Computed values

the gas-phase dissociative ionization e⁻ + RhMeF → RhF⁺ + CH3 + 2 e⁻ | PBE0-D3(BJ)//ωB97X-D3(BJ) (remark: not checked against measurements) | 0 K thermochemical threshold energy: 11.27 eV
ionizing collision of an electron with a free WSF4 molecule producing WF4 + S⁺ + 2e | ωB97M-V//ωB97X-D3(BJ) (remark: not checked against measurements) | 0 K thermochemical threshold energy: 15.01 eV
ion-pair production in the gas phase (e + ScF3 → ScF2⁺ + F⁻ + e) | ωB97M-V//ωB97X-D3(BJ) (remark: not checked against measurements) | 0 K thermochemical threshold energy: 10.42 eV
the gas-phase dissociative ionization e⁻ + Fe(OH)(Me-amd) → Fe(Me-amd)⁺ + OH + 2 e⁻, Me-amd: N,N'-dimethylacetamidinato | r2SCAN-D4//ωB97X-D3(BJ) (remark: not checked against measurements) | 0 K thermochemical threshold energy: 10.49 eV
gas-phase ion-pair formation e⁻ + HfCp2F → HfCpF⁺ + Cp⁻ + e⁻ | B2GP-PLYP-D3(BJ)//ωB97X-D3(BJ) (remark: not checked against measurements) | 0 K thermochemical threshold energy: 9.27 eV
gas-phase dissociative ionization e⁻ + SeHPh → SeH⁺ + Ph + 2 e⁻ | r2SCAN-D4//ωB97X-D3(BJ) (remark: not checked against measurements) | 0 K thermochemical threshold energy: 12.83 eV
gas-phase electron-impact dissociative ionization Ga(PH3) + e⁻ → PH3⁺ + Ga + 2e⁻ | r2SCAN-D4//ωB97X-D3(BJ) (remark: not checked against measurements) | 0 K thermochemical threshold energy: 10.05 eV
gas-phase dissociative ionization e⁻ + V(OiPr) → V⁺ + OiPr + 2 e⁻ | PBE0-D3(BJ)//ωB97X-D3(BJ) (remark: not checked against measurements) | 0 K thermochemical threshold energy: 10.57 eV
gas-phase ion-pair formation e⁻ + AlMeI → AlMe⁺ + I⁻ + e⁻ | CCSD(T)//ωB97X-D3(BJ) (remark: not checked against measurements) | 0 K thermochemical threshold energy: 6.97 eV
the gas-phase dissociative ionization e⁻ + LiI → Li + I⁺ + 2 e⁻ | B2GP-PLYP-D3(BJ)//ωB97X-D3(BJ) (remark: not checked against measurements) | 0 K thermochemical threshold energy: 13.72 eV
gas-phase dissociative ionization e⁻ + GeMe(NH2)2 → GeMe(NH2) + NH2⁺ + 2 e⁻ | B2GP-PLYP-D3(BJ)//ωB97X-D3(BJ) (remark: not checked against measurements) | 0 K thermochemical threshold energy: 12.96 eV
the gas-phase dissociative ionization e⁻ + Ag(allyl) → Ag + allyl⁺ + 2 e⁻ | B2GP-PLYP-D3(BJ)//ωB97X-D3(BJ) (remark: not checked against measurements) | 0 K thermochemical threshold energy: 9.27 eV
gas-phase dissociative ionization e⁻ + NsBu2 → CH3CH2CHNCH(CH3)CH2CH3 + CH3⁺ + 2 e⁻, parent molecule: di-sec-butylaminyl radical | ωB97M-V//ωB97X-D3(BJ) (remark: not checked against measurements) | 0 K thermochemical threshold energy: 10.56 eV
gas-phase DEA reaction AlHI2 + e⁻ → AlHI + I⁻ | CCSD(T)//ωB97X-D3(BJ) (remark: not checked against measurements) | 0 K thermochemical threshold energy: 0.51 eV
the gas-phase dissociative ionization e⁻ + BH(NH2) → BH⁺ + NH2 + 2 e⁻ | PBE0-D3(BJ)//ωB97X-D3(BJ) (remark: not checked against measurements) | 0 K thermochemical threshold energy: 14.86 eV
gas-phase dissociative electron attachment e⁻ + BMe2Br → BMe2 + Br⁻ | r2SCAN-D4//ωB97X-D3(BJ) (remark: not checked against measurements) | 0 K thermochemical threshold energy: 1.14 eV
ion-pair production in the gas phase (e + CHClBr2 → CHBr2⁺ + Cl⁻ + e) | B2GP-PLYP-D3(BJ)//ωB97X-D3(BJ) (remark: not checked against measurements) | 0 K thermochemical threshold energy: 7.62 eV
gas-phase dissociative ionization e⁻ + RuCp → Ru⁺ + Cp + 2 e⁻ | B2GP-PLYP-D3(BJ)//ωB97X-D3(BJ) (remark: not checked against measurements; an atom's spin-orbit lowering may be too small) | 0 K thermochemical threshold energy: 10.58 eV
ionizing collision of an electron with a free RhH(PF3)3 molecule producing Rh(PF3)3 + H⁺ + 2e | ωB97M-V//ωB97X-D3(BJ) (remark: not checked against measurements) | 0 K thermochemical threshold energy: 16.62 eV
ion-pair production in the gas phase (e + CH2FCHF2 → CH2FCF2⁺ + H⁻ + e), parent molecule: 1,1,2-trifluoroethane | r2SCAN-D4//ωB97X-D3(BJ) (remark: not checked against measurements) | 0 K thermochemical threshold energy: 11.70 eV
SiF⁺ formation from gas-phase SiFBr (e⁻ + SiFBr → SiF⁺ + Br + 2e⁻) | CCSD(T)//ωB97X-D3(BJ) (remark: not checked against measurements) | 0 K thermochemical threshold energy: 11.23 eV
gas-phase dissociative ionization e⁻ + RhCp(OH2) → RhCp + H2O⁺ + 2 e⁻ | PBE0-D3(BJ)//ωB97X-D3(BJ) (remark: not checked against measurements) | 0 K thermochemical threshold energy: 12.95 eV
gas-phase ion-pair formation e⁻ + Mo(PMe3)2 → Mo(PMe3)⁻ + PMe3⁺ + e⁻ | ωB97M-V//ωB97X-D3(BJ) (remark: not checked against measurements) | 0 K thermochemical threshold energy: 8.69 eV
gas-phase dissociative electron attachment e⁻ + EtCOOH → CH3CHC(O)OH⁻ + H, parent molecule: propionic acid | CCSD(T)//ωB97X-D3(BJ) (remark: not checked against measurements) | 0 K thermochemical threshold energy: 2.45 eV